Calculated properties

The (11-20) surface of hexagonal Mg4Pt2GaSi (magnesium platinum gallium silicide) (No. 187) (8.6 Å film) was studied in r²SCAN+SOC, where its work function equals 4.22 eV.

A (11-20)-oriented film of CsPtF6 (cesium platinum fluoride) (about 8 Å thick (on the ordered crystal's own axes)) was studied in r2SCAN meta-GGA, where its density of states within about 0.2 eV of the Fermi level equals 1.792 states/eV per atom.

Within DFT (PBEsol), the (110) surface of cubic MgPtIn intermetallic (No. 216) (13.4 Å film) is found to have a density of states within about 0.2 eV of the Fermi level of 0.523 states/eV per atom.

Within PBEsol+DMFT, a neutral Ta vacancy in TaFe (Pm-3m) (32-atom cell) is found to have a largest lasting moment of a d shell in the paramagnet of 0.908 μB and a largest instantaneous moment of a d shell of 1.879 μB.

Within HSE06 hybrid DFT, a (001)-oriented film of CeTeCl (about 8 Å thick, with S for the outermost Te) is found to have a net moment of 0.33 μB/atom.

The (001) surface of orthorhombic Ti2Sn intermetallic (No. 63) (6.6 Å film) was studied in r²SCAN+D3(BJ), where its work function equals 4.21 eV.

The (010) surface of orthorhombic Ag2SnTe3 (silver tin telluride) (No. 43) (13.5 Å film) was studied in DFT (PBEsol), where its ionization energy equals 4.99 eV.

Neutral Cu on the Al site (CuAl) (next to 10 Al, 1 Cu and 1 Mo) in triclinic MoCuAl10 intermetallic (No. 2) (36-atom cell) was studied in DFT (PBEsol), where its density of states within about 0.4 eV of the Fermi level equals 0.471 states/eV per atom.

The (100) surface of orthorhombic WAlO4 (tungsten aluminum oxide) (No. 65) (9.5 Å film) was studied in r²SCAN+SOC, where its surface energy equals 2.76 J/m2.

tetragonal Fe5SiGe2 (No. 139) was studied in MACE-MPA-0 (machine-learned potential), where its volume equals 11.5 Å³/atom.

TiNiGe half-Heusler was studied in MACE-MPA-0 (machine-learned potential), where its energy of formation equals -0.63 eV/atom.

Within r2SCAN meta-GGA, cubic HfRu2Ge (hafnium ruthenium germanide) (No. 225) is found to have a density of states within about 0.4 eV of the Fermi level of 0.177 states/eV per atom.

Within vdW-DF-cx, the inverse Heusler Mn2CoSb (110) surface (6.3 Å film) (remark: doubtful: it includes the strain energy of another functional's geometry) is found to have a surface energy of 1.84 J/m2.

Within WC, Fe substituting for Ni in VRuNiGa (I-4m2) (1 in 8) is found to have a density of states within about 0.4 eV of the Fermi level of 0.789 states/eV per atom, a spin polarisation near the Fermi level of -4.08 %, a net spin moment of the cell of 0.564 μB and a largest spin moment on one atom of 1.460 μB.

A P-for-O substitution (PO) (site 4 of 4) in triclinic K6CuSi2O8 (No. 2) (1 in 16) was studied in PBEsol+DMFT, where its largest lasting moment of a d shell in the paramagnet equals 0.814 μB and its largest instantaneous moment of a d shell equals 0.925 μB.

The (11-20) surface of BaThSb2 (R-3m) (6.9 Å film) was studied in r2SCAN meta-GGA, where its surface energy equals 0.92 J/m2.

Within SevenNet-0 (machine-learned potential), tetragonal Pt2Ag3 intermetallic (No. 84) is found to have a lowest optical phonon at the zone centre (negative if imaginary) of 59.39 cm⁻¹.

Within HSE06+D3(BJ), a 2D sheet of monoclinic ordered MoS1.4Se0.2Te0.4 (No. 8) (2 layers) is found to have a calculated band gap of 1.53 eV.

Within DFT (PBEsol), the (001) surface of monoclinic Na2HgF4 (sodium mercury fluoride) (No. 12) (5.1 Å film) is found to have an electron affinity of 3.86 eV.

tetragonal CaRh2GeP (No. 107) was studied in HSE06 hybrid DFT, where its calculated band gap equals 0.00 eV.

Within HSE06 hybrid DFT, triclinic Ti2Ta2C3 (titanium tantalum carbide) (No. 2) is found to have a calculated band gap of 0.00 eV.

A neutral vacancy on the Te sublattice (VTe) in rhombohedral Ba2La2CoTe2O12 (No. 148) (38-atom cell) was studied in DFT (PBEsol), where its calculated widest gap near the Fermi level equals 0.328 eV and its calculated gap between filled and empty levels equals 0.000 eV.

Within MS-PBEl, the (11-20) surface of rhombohedral Pt2PdGe4 (platinum palladium germanide) (No. 166) (6.0 Å film) is found to have a calculated band gap of 0.00 eV.

Within TM, a Nb-for-Si substitution (NbSi) in wurtzite-stannite Cu2ZnSiS4 (1 in 4) is found to have a net spin moment of the cell of 0.999 μB and a largest spin moment on one atom of 0.679 μB.